Calculated properties

NiAl5 in P-3m1, (10-10) surface, 9.8 Å film / DFT (LDA) / work function 4.11 eV
dibarium nitride (Ba2N) in R-3m, (10-11)-oriented surface, 13.4 Å film / DFT-HSE06 / work function 1.97 eV
(001)-oriented AgAs2 surface in P21/c, 11.5 Å film / DFT-PBEsol (remark: doubtful) / work function 4.96 eV
Ti4CuGa5 in P4/m, (110) surface, 4.4 Å film / r2SCAN+SOC / work function 3.80 eV
NiAgCu2Al6 in Cm, (010) surface, 6.2 Å film / optPBE-vdW / work function 4.68 eV
(110)-oriented Nb5IrRh4 surface in P4/mmm, 8.0 Å film / DFT-r2SCAN / work function 4.39 eV
Hf2Ni3Cu4 in C2/m, (001) surface, 18.1 Å film / DFT-r2SCAN / work function 4.77 eV
BaLa2Co in R-3m, (11-20) surface, 4.0 Å film / vdW-DF2 / work function 2.69 eV
Ba3Ag2Sn2, (001) film, about 8 Å thick (on the ordered crystal's own axes), with Si for the outermost Sn / DFT-HSE06 / work function 2.25 eV
indium zinc sulfide (ZnIn2S4) in R3m, two-dimensional (2D) nanosheet, 1 layer / vdW-DF3-opt2 (remark: doubtful) / work function 4.54 eV
(110)-oriented Ca3FeN3 surface in Cmcm, 12.8 Å film / vdW-DF-cx / work function 1.61 eV
(10-10)-oriented Sc3RhIn3Sn2 surface in P-62m, 12.7 Å film / r2SCAN+SOC / work function 3.82 eV
(001)-oriented NbNiGe surface in I4/mmm, 6.4 Å film / HSEsol (remark: doubtful) / work function 3.93 eV
(110)-oriented TiNb2Cu surface in P4mm, 9.2 Å film / DFT (LDA) / work function 4.62 eV
(010)-oriented Zr5C4N surface in Immm, 9.3 Å film / DFT (LDA) / work function 3.82 eV
(10-10)-oriented Ti3Rh4Au surface in R-3m, 5.0 Å film / WC / work function 3.98 eV
(10-10)-oriented Mg3Y3Zn2Al surface in P-62m, 13.1 Å film / DFT-r2SCAN / work function 3.16 eV
(11-20)-oriented Pt2Zn4AlSi surface in P-6m2, 10.4 Å film / DFT-HSE06 / work function 4.74 eV
(001)-oriented Fe2IrRh6 surface in C2/m, 12.9 Å film / BEEF-vdW / work function 5.16 eV
(110)-oriented Fe5Pt2PdNi2 surface in Pmmm, 8.5 Å film / DFT-HSE06 / work function 4.63 eV
VNi3 in Pmmn, (001) surface, 8.7 Å film / DFT-r2SCAN / work function 4.95 eV
Sc5Sb4S in I4/mmm, (110) surface, 11.4 Å film / DFT (LDA) / work function 4.32 eV
CaLa2Te3, (10-10) slab, about 12 Å thick ({211} on the underlying cubic axes) / MS1 / work function 3.08 eV
Ca2Pd6As3 in P-62m, (10-10) surface, 18.9 Å film / DFT-PBEsol / work function 3.75 eV